α-cristobalite SiO$_2$(101) with a single-silanol density of 4.9 nm⁻², band of the Ta-O stretch of OH bonded to Hf and Ta (one mode per cell) at the reacting site after the step Ta-O-H* + HfCl4 → Ta-O-HfCl3* + HCl (earlier: TaCl5 binds at O-H and loses Cl as HCl, then H2O replaces the grafted group's Cl with OH, releasing HCl (four times)), 1.6 nm² cell; rev-vdW-DF2 (remark: the product may have lower forms); average bond length for the stretching mode: 2.095 Å
NH$_2$/NH-terminated β-Si$_3$N$_4$(0001) (6.0 NH$_2$ nm⁻², 6.0 NH nm⁻²), band of the Hf-N stretch of NH2 bonded to Hf (the lower in wavenumber of 2 such; one mode per cell) at the reacting site after the step N-HfCl2(NH2)* + NH3 → N-HfCl(NH2)2* + HCl (earlier: HfCl4 binds at N-H and loses Cl as HCl, then NH3 replaces the grafted group's Cl with NH2, releasing HCl), 1.5 nm² cell; rev-vdW-DF2 (remark: the product may have lower forms); average bond length for the stretching mode: 2.146 Å
otherwise H-covered Si(001)-2×1, band of the Ge-Si stretch of SiH3 bonded to Ge (mixed with the motion of the slab's own bonds; one mode per cell) at the reacting site after the step SiH3CH3(g) → SiH3* + CH3* (at the two atoms of one dimer (bare Si and bare Ge)), 2.4 nm² cell; r2SCAN+rVV10 (remark: the product may have lower forms); average bond length for the stretching mode: 2.371 Å; Cartesian interatomic force constant along the bond: 8.5 eV/Å²